First-principles data

crystal & system & theory & remark & result \\
\hline
amorphous InGaZnO$_4$ cooled from the melt at 270 K/ps & O atom (bonded to 1 In, 1 Ga and 1 Zn; 3.28 Å from the defect) at an O vacancy holding two H (charge 0; as two H on metals; the missing O was bonded to 3 Zn; nearest metals Zn at 1.6 Å, Zn at 2.1 Å, Zn at 2.3 Å, Zn at 3.1 Å and In at 3.7 Å) & DFT-r2SCAN & such values missed their lab check; a learned potential made the glass & quadrupole coupling C_Q of ¹⁷O 5.15 MHz; field-gradient asymmetry η 0.67 \\
a-In–Ga–Zn–O with cation ratio In:Ga:Zn = 5:1:6 & O atom (bonded to 1 In and 3 Zn; 2.84 Å from the defect) at interstitial H (charge -1; as a hydroxyl; nearest metals Zn at 2.3 Å, Zn at 2.3 Å, Zn at 2.5 Å, In at 2.6 Å and Ga at 2.7 Å) & HSE06 on r2SCAN geometries & such values missed their lab check; a learned potential made the glass; it may ionize in a larger cell; metals trap two of the electrons, and in HSE06 such forms are almost never as stable as charge +1; includes a lasting rearrangement of the glass; the sign means little, as η is near 1 & quadrupole coupling C_Q of ¹⁷O -2.06 MHz \\
a-In–Ga–Zn–O with cation ratio In:Ga:Zn = 10:1:1 & O atom (bonded to 4 In; 2.75 Å from the defect) at interstitial H (charge +1; as a hydroxyl; nearest metals Ga at 2.4 Å, In at 2.6 Å, In at 2.9 Å, In at 3.1 Å and In at 3.3 Å) & LAK on r2SCAN geometries & such values missed their lab check; a learned potential made the glass; includes a lasting rearrangement of the glass & quadrupole coupling C_Q of ¹⁷O 0.85 MHz \\
a-In–Ga–Zn–O with cation ratio In:Ga:Zn = 2:1:1 & O atom (bonded to 2 In and 2 Zn at 1.96 to 2.18 Å), sample 4, generated by quenching, no defect introduced & r2SCAN with semicore states & such values missed their lab check; a learned potential made the glass & quadrupole coupling C_Q of ¹⁷O 1.71 MHz \\
a-In–Ga–Zn–O with cation ratio In:Ga:Zn = 4:1:1 & O atom (bonded to 3 In; 3.83 Å from the defect) at interstitial H (charge -1; as H on metal; nearest metals Zn at 1.7 Å, In at 2.1 Å, Ga at 2.2 Å, In at 3.2 Å and In at 3.7 Å) & LAK on r2SCAN geometries & such values missed their lab check; a learned potential made the glass; usually not the lowest form at this charge; includes a lasting rearrangement of the glass & quadrupole coupling C_Q of ¹⁷O 5.17 MHz \\
a-In–Ga–Zn–O with cation ratio In:Ga:Zn = 1:3:2 & O atom (bonded to 2 Ga and 1 Zn at 1.86 to 1.96 Å), sample 5, generated by quenching, no defect introduced & DFT-r2SCAN & such values missed their lab check; a learned potential made the glass & quadrupole coupling C_Q of ¹⁷O 4.91 MHz; field-gradient asymmetry η 0.53 \\
amorphous ternary oxide containing gallium and zinc in a mole ratio of 2 to 1 & O atom (bonded to 3 Ga and 1 Zn; 3.91 Å from the defect) at interstitial H (charge -1; as a hydroxyl; nearest metals Zn at 2.4 Å, Zn at 2.5 Å, Zn at 2.6 Å, Zn at 2.8 Å and Ga at 2.8 Å) & DFT-r2SCAN & such values missed their lab check; a learned potential made the glass; metals trap two of the electrons, and in HSE06 such forms are almost never as stable as charge +1; includes a lasting rearrangement of the glass & quadrupole coupling C_Q of ¹⁷O -3.38 MHz; field-gradient asymmetry η 0.67 \\
a-In–Ga–Zn–O with cation ratio In:Ga:Zn = 4:2:3 & O atom (bonded to 1 In, 1 Ga and 1 Zn; to 2 In, 1 Ga and 1 Zn without the defect; 3.19 Å from the defect) at an O vacancy (charge +2; the missing O was bonded to 2 In and 2 Zn; nearest metals Zn at 2.3 Å, In at 2.5 Å, Zn at 2.6 Å, In at 3.1 Å and In at 3.3 Å) & HSE06 on r2SCAN geometries & such values missed their lab check; a learned potential made the glass & quadrupole coupling C_Q of ¹⁷O 5.81 MHz \\
amorphous ternary oxide containing indium and zinc in a mole ratio of 1 to 1 & O atom (bonded to 3 In and 1 Zn; 3.49 Å from the defect) at an O vacancy (charge 0; the missing O was bonded to 3 In and 1 Zn; nearest metals In at 2.0 Å, In at 2.4 Å, Zn at 2.6 Å, In at 2.8 Å and Zn at 3.4 Å) & DFT-r2SCAN & such values missed their lab check; a learned potential made the glass & quadrupole coupling C_Q of ¹⁷O -2.98 MHz; field-gradient asymmetry η 0.28 \\